compound & symmetry & functional & result \\
\hline
InGaSe3 & Cmc21 & r²SCAN+rVV10 & Ga–Se nearest-neighbor distance 2.37 Å; In–Se nearest-neighbor distance 2.68 Å \\
Mg5AuIn2 & Pbam & r2SCAN & Mg–Au nearest-neighbor distance 2.80 Å; Mg–In nearest-neighbor distance 2.98 Å \\
LuRhF$_{6}$ & Fm$\bar{3}$m & r2SCAN & Rh–F nearest-neighbor distance 1.97 Å; Lu–F nearest-neighbor distance 2.12 Å \\
NbRhCuGa & F$\bar{4}$3m & r2SCAN & Nb–Cu nearest-neighbor distance 2.66 Å; Nb–Rh nearest-neighbor distance 2.66 Å; Rh–Ga nearest-neighbor distance 2.66 Å \\
Cs2SrHgCl6 & Fm-3m & r²SCAN+rVV10 & Hg–Cl nearest-neighbor distance 2.64 Å; Sr–Cl nearest-neighbor distance 2.81 Å; Cs–Cl nearest-neighbor distance 3.85 Å \\
Th$_{4}$Fe$_{13}$Sn$_{5}$ & P4/mbm & r2SCAN & shortest Fe–Fe distance 2.44 Å; Fe–Sn nearest-neighbor distance 2.60 Å; Th–Sn nearest-neighbor distance 3.13 Å; Th–Fe nearest-neighbor distance 3.20 Å \\
MnFeIr$_{4}$Ga$_{2}$ & P4/mmm & r2SCAN & Fe–Ir nearest-neighbor distance 2.60 Å; Ir–Ga nearest-neighbor distance 2.60 Å; Mn–Ir nearest-neighbor distance 2.63 Å \\
Ag$_{4}$GeSb$_{3}$Te$_{8}$ & R$\bar{3}$m & r²SCAN+rVV10 & Ag–Te nearest-neighbor distance 2.95 Å; Ge–Te nearest-neighbor distance 3.00 Å; Sb–Te nearest-neighbor distance 3.06 Å \\
CaCeI6 & C2/c & r²SCAN+rVV10 & Ce–I nearest-neighbor distance 3.02 Å; Ca–I nearest-neighbor distance 3.10 Å \\
Sr$_{4}$Pd$_{4}$Si & P4$_{2}$/n & r2SCAN & Pd–Si nearest-neighbor distance 2.33 Å; Sr–Pd nearest-neighbor distance 3.11 Å \\
C8H14INO2Si & P21 & r²SCAN+rVV10 & H–C nearest-neighbor distance 1.09 Å; C–O nearest-neighbor distance 1.20 Å; N–C nearest-neighbor distance 1.33 Å; Si–O nearest-neighbor distance 1.80 Å; H–I nearest-neighbor distance 2.95 Å \\
VO$_{2}$ (vanadium(IV) oxide) & Cc & r²SCAN+U & V–O nearest-neighbor distance 1.73 Å \\
CsPuTeO$_{6}$ & Imma & r2SCAN & Te–O nearest-neighbor distance 1.91 Å; Pu–O nearest-neighbor distance 2.09 Å; Cs–O nearest-neighbor distance 3.32 Å \\
ScCo$_{6}$Ge$_{6}$ & Imm2 & r2SCAN & Co–Ge nearest-neighbor distance 2.39 Å; shortest Ge–Ge distance 2.44 Å; Sc–Ge nearest-neighbor distance 2.63 Å \\
La$_{2}$Zn$_{4}$In$_{3}$Al & P$\bar{4}$m2 & r2SCAN & Zn–In nearest-neighbor distance 2.60 Å; Zn–Al nearest-neighbor distance 2.68 Å; La–Zn nearest-neighbor distance 3.39 Å \\
Ba$_{3}$Mg$_{2}$PuO$_{9}$ & P$\bar{3}$m1 & r2SCAN & Pu–O nearest-neighbor distance 2.00 Å; Mg–O nearest-neighbor distance 2.04 Å; Ba–O nearest-neighbor distance 2.78 Å \\
ZrCoNiSi$_{2}$ & I$\bar{4}$m2 & r2SCAN & Co–Si nearest-neighbor distance 2.24 Å; Ni–Si nearest-neighbor distance 2.24 Å; Zr–Si nearest-neighbor distance 2.91 Å \\
Ba$_{2}$CaWN$_{4}$ & Pmmn & r2SCAN & W–N nearest-neighbor distance 1.87 Å; Ca–N nearest-neighbor distance 2.30 Å; Ba–N nearest-neighbor distance 2.68 Å \\
orthorhombic Ba4 O8 Pd1 Ta1 & No. 65 & r2SCAN & Ta–O nearest-neighbor distance 1.97 Å; Pd–O nearest-neighbor distance 2.06 Å; Ba–O nearest-neighbor distance 2.62 Å \\
BaSr3F8 & Pm-3m & r2SCAN & Sr–F nearest-neighbor distance 2.53 Å; Ba–F nearest-neighbor distance 2.63 Å \\
Sc$_{6}$SbAs$_{5}$ & C2/m & r2SCAN & Sc–As nearest-neighbor distance 2.69 Å; Sc–Sb nearest-neighbor distance 2.86 Å \\
Ca$_{2}$BiZnO$_{5}$ & Cmc2$_{1}$ & r2SCAN & Zn–O nearest-neighbor distance 1.95 Å; Bi–O nearest-neighbor distance 2.18 Å; Ca–O nearest-neighbor distance 2.31 Å \\
Tl2CeUO6 & Fm-3m & r2SCAN & U–O nearest-neighbor distance 2.09 Å; Ce–O nearest-neighbor distance 2.26 Å; Tl–O nearest-neighbor distance 3.08 Å \\
Fe(BF4)3 & P63/m & r²SCAN+U+rVV10 & B–F nearest-neighbor distance 1.32 Å; Fe–F nearest-neighbor distance 1.99 Å \\